First-principles data

Within TPSS, bromine on the chlorine site (site 2 of 3) in silver chloride in No. 160 (1 of 12 replaced) is found to have a calculated maximum gap around the Fermi energy of 1.471 eV and a calculated E_LUMO − E_HOMO of 1.471 eV. In the lab, undoped AgCl (rock-salt, Fm-3m) shows a band gap of 3.2 eV (300 K, indirect).